First-principles data

At the rev-vdW-DF2 level, Br adatom on Mo(110) precovered with 8.9 C atoms per nm² (1.12 nm² cell) (remark: this method missed its lab check on clean surfaces; the surface itself rearranges; the layer rearranges into a lower form than its reference; the layer has a lower arrangement that the search missed; may include a further rebuilding of the surface) shows an adsorption energy ΔE_ads (exothermic negative) of -4.17 eV and a change in E_ads with respect to the pristine surface (positive = less strongly bound) of -0.12 eV. According to optB88-vdW//rev-vdW-DF2, CpH adsorbed on Ir(111) (remark: the same calculation in rev-vdW-DF2 missed its lab check) has an adsorption energy ΔE_ads (exothermic negative) of -2.35 eV and a reaction energy of formation from gaseous CH4 and gaseous H2 of 3.62 eV. At the RPBE-D3//r2SCAN+rVV10 level, 1,2,4-triazole adsorbed on amorphous SiO2 with 4.1 OH per nm² (coverage 0.69 per nm², intact) (remark: the same calculation in r2SCAN+rVV10 missed its lab check; distant slab atoms move, so it may depend on the cell's size; one small patch, and a learned potential made the glass; the surface is metastable, as it has a lower form) shows an adsorbate binding energy Eb (more negative = stronger binding) of -1.10 eV. At the RPBE//rev-vdW-DF2 level, HCN on the Si-terminated C49-TiSi2(021) surface (a < c < b) (remark: the same calculation in rev-vdW-DF2 missed its lab check) shows an adsorption energy ΔE_ads (exothermic negative) of -1.12 eV and a formation energy (gas-phase references: CH4, NH3, H2) of 2.08 eV. According to HSE06-D3//r2SCAN+rVV10, adsorbed NH3 on a bare β-Si3N4 (10-10) surface (coverage 0.76 per nm², intact) (remark: not checked against measurements) has an adsorbate binding energy Eb (more negative = stronger binding) of -2.21 eV. According to r2SCAN+rVV10, trimethyl(pyrrolidino)silane adsorbed on amorphous Al2O3 with 7.2 OH per nm² (coverage 0.90 per nm², intact) (remark: not checked against measurements; one small patch, and a learned potential made the glass; the surface is metastable, as it has a lower form; a bond of the surface opens) has an adsorbate binding energy Eb (more negative = stronger binding) of -1.20 eV. According to r2SCAN+rVV10, aniline adsorbed on Si(111), with one H on each top Si atom (coverage 0.87 per nm², intact) (remark: not checked against measurements) has an adsorbate binding energy Eb (more negative = stronger binding) of -0.40 eV. According to r2SCAN+rVV10//rev-vdW-DF2, cyclo-[CH(SiI3)CHCHCHCH] on Si-terminated CoSi2(111) (remark: the same calculation in rev-vdW-DF2 missed its lab check) has an adsorption energy ΔE_ads (exothermic negative) of -1.31 eV and a formation energy ΔEf with respect to gaseous HI, SiH4, CH4 and H2 of 3.18 eV. At the RPA@PBEsol//r2SCAN+rVV10 level, H2O on AlN(0001), top Al atoms three-quarters NH2-terminated and one-quarter NH3-terminated (coverage 1.00 per nm², intact) (remark: not checked against measurements; the slab has an unscreened polarization field) shows an adsorbate binding energy Eb (more negative = stronger binding) of -0.24 eV. According to optB88-vdW//rev-vdW-DF2, O3 on Ni(111) (remark: the same calculation in rev-vdW-DF2 missed its lab check; a stray imaginary mode, so a lower structure may lie near; some starts fell apart, so it may be short-lived) has an adsorption energy ΔE_ads (exothermic negative) of -3.07 eV and a reaction energy of formation from gaseous H2O and gaseous H2 of 5.45 eV. At the optB88-vdW//rev-vdW-DF2 level, N2_ad on N-term. ε-TaN(10-11) (remark: the same calculation in rev-vdW-DF2 missed its lab check) shows an adsorption energy ΔE_ads (exothermic negative) of -1.78 eV and a reaction energy of formation from gaseous NH3 and gaseous H2 of -0.24 eV. According to rev-vdW-DF2, CH3CH2CH2CH3 on Si-terminated NbSi2(10-12) (remark: this method missed its lab check) has an adsorption energy ΔE_ads (exothermic negative) of -0.40 eV and a reaction energy of formation from gaseous CH4 and gaseous H2 of 1.56 eV. According to rev-vdW-DF2//r2SCAN+rVV10, a substrate-free MoS2 monolayer with sulfur vacancies on 1/16 of its top-face S sites and adsorbed RuO4 (coverage 0.72 per nm², intact) (remark: not checked against measurements; at best metastable, as a reacted form is lower in r2SCAN+rVV10) has an adsorbate binding energy Eb (more negative = stronger binding) of -0.38 eV. According to rev-vdW-DF2//r2SCAN+rVV10, AlMe2(OiPr) adsorbed on 4H-SiC(0001), with one OH on each top Si atom (coverage 1.02 per nm², intact) (remark: not checked against measurements; an idealized termination; counts from the monomer, though the vapour can be largely dimers) has an adsorbate binding energy Eb (more negative = stronger binding) of -1.27 eV. At the vdW-DF2 level, NH2/Cu(111), clean surface (coverage 1.14 per nm², intact) (remark: the same calculation in r2SCAN+rVV10 missed its lab check) shows an adsorbate binding energy Eb (more negative = stronger binding) of -2.09 eV. According to r2SCAN+rVV10, HfCl4 adsorbed on the amorphous Ta2O5 surface carrying 4.7 OH per square nanometre (coverage 0.79 per nm², intact) (remark: not checked against measurements; distant slab atoms move, so it may depend on the cell's size; one small patch, and a learned potential made the glass; the surface is metastable, as it has a lower form) has an adsorbate binding energy Eb (more negative = stronger binding) of -2.21 eV. At the rev-vdW-DF2 level, Zn(C2H5)F on Ru(0001) (remark: this method missed its lab check) shows an adsorption energy ΔE_ads (exothermic negative) of -1.47 eV and a formation energy (reference phases: Zn(s), CH4(g), HF(g), H2(g)) of 0.30 eV. At the r2SCAN+rVV10//rev-vdW-DF2 level, AlCl3 adsorbed on NiAl(110) exposing both Al and Ni atoms (remark: the same calculation in rev-vdW-DF2 missed its lab check) shows an adsorption energy ΔE_ads (exothermic negative) of -1.83 eV and a ΔEf (vs. Al(s), HCl(g), H2(g)) of -4.95 eV. According to r2SCAN+rVV10, GeCl4(ads) on Si0.5Ge0.5(100)-(2×1)-H, with two H per dimer, one on each atom (coverage 0.82 per nm², intact) (remark: not checked against measurements; one random arrangement of the alloy; at best metastable, as a reacted form is lower in r2SCAN+rVV10) has an adsorbate binding energy Eb (more negative = stronger binding) of -0.35 eV. According to ωB97M-V//r2SCAN+rVV10, TiCl4 on chlorinated r-TiO2(110) with terminal and bridging Cl densities of 2.6 and 2.6 nm⁻² (coverage 0.87 per nm², intact) (remark: not checked against measurements; depends on the slab's thickness) has an adsorbate binding energy Eb (more negative = stronger binding) of -0.69 eV. At the ωB97M-V//r2SCAN+rVV10 level, adsorbed CF4 on a hydroxylated wurtzite ZnO(10-10) slab with 3.0 terminal OH, 3.0 bridging OH and 3.0 H2O per square nanometre (coverage 0.75 per nm², intact) (remark: not checked against measurements) shows an adsorbate binding energy Eb (more negative = stronger binding) of -0.28 eV. At the r2SCAN+rVV10 level, atomic N adsorbed on TiN(111), with a full layer of O in the places of the next N (coverage 1.08 per nm²) (remark: not checked against measurements; an idealized termination; a bond of the surface opens) shows an adsorbate binding energy Eb (more negative = stronger binding) of -1.86 eV and a binding energy relative to ½ N2 (negative = more stable than ½ N2) of 2.94 eV. At the optB88-vdW//rev-vdW-DF2 level, SiH3OCH(CH2N(CH3)2)(CH3) adsorbed on Ni/Si-terminated NiSi(010) (axes b < a < c) (remark: the same calculation in rev-vdW-DF2 missed its lab check) shows an adsorption energy ΔE_ads (exothermic negative) of -1.51 eV and a formation energy relative to CH4(g), NH3(g), H2O(g), SiH4(g) and H2(g) of 2.22 eV. According to optB88-vdW//rev-vdW-DF2, SiCl2I2 adsorbed on the Si-terminated TiSi(210) surface (b < c < a) (remark: the same calculation in rev-vdW-DF2 missed its lab check; an adsorbate has partly split; some starts fell apart, so it may be short-lived) has an adsorption energy ΔE_ads (exothermic negative) of -2.13 eV and a formation energy ΔEf with respect to gaseous HCl, SiH4, HI and H2 of -5.08 eV.